First-principles data

Compound & Space group & Case & Functional & Formation energy from the elements [eV atom⁻¹] \\
\hline
ZrAl4 & P4/nmm & - & DFT (r2SCAN) & -0.39 \\
orthorhombic cobalt metagermanate & Fddd, No. 70 & - & r²SCAN+U & -1.62 \\
Fe(OH)Cl & Pc & - & r²SCAN+rVV10 & -1.17 \\
Ba3MgTi2O8 & P-3m1 & - & r²SCANh & -3.28 \\
orthorhombic ZrAlGe & Cmcm, No. 63 & - & DFT (r2SCAN) & -0.56 \\
monoclinic MnRhO3 & Cc, No. 9 & - & r²SCAN+U & -1.48 \\
hexagonal Ga2TiBr6 & P63mc, No. 186 & - & r²SCAN+D4 & -0.96 \\
tetragonal Cs2InBi & I-4, No. 82 & spin-paired calculation & DFT (r2SCAN) & -0.38 \\
tetragonal FeRh2Zn & P4/mmm, No. 123 & - & DFT (r2SCAN) & -0.35 \\
tetragonal PaCoAs2 & P4/nmm, No. 129 & - & DFT (r2SCAN) & -0.82 \\
tetragonal VFe3 & P4/mmm, No. 123 & - & DFT (r2SCAN) & -0.10 \\
NaLuF4 & I41/a & - & DFT (PBE) & -3.61 \\